First-principles data

monoclinic Ag2Pt (P2/m), (100) slab, slab thickness = 20.8 Å; GGA-PBEsol; calculated band gap 0.0 eV
YMn2Al2C (P4/mmm), neutral Al vacancy, 24-atom cell; r²SCAN; density of states within about 0.4 eV of the Fermi level 0.509 states/eV per atom; spin polarisation near the Fermi level -16.30 %; net spin moment of the cell 12.46 μB; largest spin moment on one atom 1.993 μB
triclinic GaMg (P-1); r²SCAN; density of states within about 0.4 eV of the Fermi level 0.287 states/eV per atom
trigonal SnP2O6F2 (P-3), atomically thin sheet, 1 layer thick; r²SCAN (remark: doubtful: it includes the strain energy of another functional's geometry); energy of formation -2.4 eV per atom